Computed values

Compound  Space group  Case  Theory  Average lattice thermal conductivity at 300 K from the Boltzmann transport equation with a machine-learned potential [W/(m K)]  MLIP-BTE lattice thermal conductivity κL in the best-conducting direction at 300 K [W/(m K)]  Lattice thermal conductivity along the least conductive direction at 300 K (BTE, machine-learned potential) [W/(m K)]  Ratio of largest to smallest principal lattice thermal conductivity at 300 K from the phonon Boltzmann equation with a machine-learnt potential  Mean lattice contribution to the thermal conductivity at 300 K with all elements monoisotopic (Boltzmann equation, machine-learnt potential) [W/(m K)]  Average phonon broadening relative to mode frequency at 300 K from the BTE with a machine-learning force field [%]
Be4HgSe3Te  P3m1  temperature: 300  Boltzmann equation in PET-MAD, on a structure that the potential relaxed and DFT didn't  14.98  20.60  3.73  5.53  18.19  0.53
CsCuGeSeTe2  P4cc  temperature: 300  Boltzmann equation in PET-MAD, on a structure that the potential relaxed and DFT didn't  0.29  0.44  0.21  2.08  0.29  7.61
Be2O4Si  R-3  temperature: 300  Boltzmann equation in PET-MAD, on a structure that the potential relaxed and DFT didn't  59.98  81.01  49.46  1.64  60.50  0.29
MgZnO2  P3m1  temperature: 300, grain: 20  Boltzmann equation in PET-MAD, on a structure that the potential relaxed and DFT didn't  45.10  48.87  37.55  1.30  49.43  0.83
CuIn2AsTe2  I-4m2  temperature: 300  Boltzmann equation in PET-MAD, on a structure that the potential relaxed and DFT didn't  9.10  9.75  7.81  1.25  9.20  1.24
O2TeY2  I4/mmm  temperature: 300  Boltzmann equation in PET-MAD, on a structure that the potential relaxed and DFT didn't  10.92  13.84  5.06  2.74  11.11  1.37
GdYO2H2  R3m  temperature: 300  Boltzmann equation in PET-OMat, on a structure that the potential relaxed and DFT didn't  15.15  15.82  13.82  1.14  15.33  1.59
BaFeN2  Cmce  temperature: 300  Boltzmann equation in PET-OMat, on a structure that the potential relaxed and DFT didn't  3.21  3.91  1.97  1.98  3.22  2.33
AgCu3FeO12Ta2Ti  P-1  temperature: 300  Boltzmann equation in PET-OMat, on a structure that the potential relaxed and DFT didn't  3.70  4.03  3.38  1.19  3.73  3.01
GaNOZn  R3m  temperature: 300, grain: 20  Boltzmann equation in PET-MAD, on a structure that the potential relaxed and DFT didn't  63.49  65.25  59.97  1.09  69.31  0.70
Al2As3InSeZn  Pmm2  temperature: 300  Boltzmann equation in PET-MAD, on a structure that the potential relaxed and DFT didn't  14.42  17.70  12.03  1.47  14.66  0.71
O4PtSn  Cmmm  temperature: 300  Boltzmann equation in PET-MAD, on a structure that the potential relaxed and DFT didn't  21.51  34.84  13.86  2.51  21.89  1.11